DFT results

[r2SCAN+U] Sr3VO5 (P4/mmm) (remark: the magnetic order is undecided): largest atomic moment = 0.81 μB, magnetisation = 0.09 T, size of the spin polarisation at Fermi level = 100 %, lead of parallel spins over the best other order = 0.0 meV per magnetic atom
[DFT-r2SCAN] CeCo2Ni2Si (No. 38): largest atomic moment = 1.43 μB, magnetisation = 0.30 T, size of the spin polarisation at Fermi level = 50 %
[r2SCAN+U] MnCrTeO6 (No. 7): largest atomic moment = 3.31 μB, magnetisation = 0.12 T, lead of parallel spins over the best other order = -5 meV per magnetic atom
[r2SCANh] AgCuMnTe2 (Cc): largest atomic moment = 4.36 μB, magnetisation = 0.00 T, lead of parallel spins over the best other order = -79 meV per magnetic atom
[r2SCAN+U] LiCrGeO4 (No. 115): largest atomic moment = 2.38 μB, magnetisation = 0.00 T, lead of parallel spins over the best other order = -32 meV per magnetic atom
[DFT-r2SCAN] calcium superoxide (No. 136): largest atomic moment = 0.32 μB, magnetisation = 0.00 T, lead of parallel spins over the best other order = -2 meV per magnetic atom
[DFT-r2SCAN] Fe36B11 (No. 6) (remark: the magnetic order is undecided): largest atomic moment = 2.80 μB, magnetisation = 2.13 T, size of the spin polarisation at Fermi level = 33 %
[DFT-r2SCAN] Ce4Ni15Al5 (No. 10) (remark: the magnetic order is undecided): largest atomic moment = 0.48 μB, magnetisation = 0.01 T, size of the spin polarisation at Fermi level = 4 %, lead of parallel spins over the best other order = 0.0 meV per magnetic atom
[DFT-r2SCAN] ZnReF6 (No. 148): largest atomic moment = 1.49 μB, magnetisation = 0.00 T, lead of parallel spins over the best other order = -1 meV per magnetic atom
[r2SCAN+U] CoGeF8 (No. 2): largest atomic moment = 2.27 μB, magnetisation = 0.00 T, lead of parallel spins over the best other order = -1 meV per magnetic atom
[DFT-r2SCAN] Zn2MnPI3 (No. 25): largest atomic moment = 3.82 μB, magnetisation = 0.00 T, lead of parallel spins over the best other order = -499 meV per magnetic atom
[DFT-r2SCAN] K4MnPtS4 (C2/c): largest atomic moment = 4.12 μB, magnetisation = 0.00 T, lead of parallel spins over the best other order = -2.4 meV per magnetic atom
[DFT-r2SCAN] K4CuO4 (No. 114) (remark: the magnetic order is undecided): largest atomic moment = 1.04 μB, magnetisation = 0.22 T, lead of parallel spins over the best other order = 0.0 meV per magnetic atom
[DFT-r2SCAN] CsK2MnH6 (No. 139): largest atomic moment = 1.60 μB, magnetisation = 0.00 T, lead of parallel spins over the best other order = -6 meV per magnetic atom
[DFT-PBE] TiMn2Ge2 (No. 139): largest atomic moment = 2.20 μB, magnetisation = 0.68 T, size of the spin polarisation at Fermi level = 3 %, lead of parallel spins over the best other order = 11 meV per magnetic atom
[DFT-PBE] Mn2Ni2Pt3Au (No. 47): largest atomic moment = 3.68 μB, magnetisation = 0.97 T, size of the spin polarisation at Fermi level = 25 %, lead of parallel spins over the best other order = 27 meV per magnetic atom